hexagonal copper indium aluminum oxide (Cu2InAlO5) in P63/mmc, hexagonal by MACE-MPA-0 (machine-learned potential) → incompressibility 147 GPa
monoclinic GeSi2N4 in Pm, monoclinic, at p = 1.5 GPa by DFT (PBEsol) → atomic volume 11 A^3/atom
cubic CSiO4 in F-43m, cubic by PBE+rVV10L → atomic volume 14 A^3/atom
trigonal magnesium zinc oxide (MgZnO2) in P3m1, trigonal by MACE-MPA-0 (machine-learned potential) → atomic volume 12 A^3/atom